{"compound": "zinc-blende cadmium(II) sulfide", "system": "erbium incorporated on the cadmium sublattice (Er_Cd)", "method": "HSE06 hybrid DFT", "d_NN(Er–S) at q = +1 [Å]": 2.60, "off-center displacement of Er (charge state +1) [Å]": 0.04}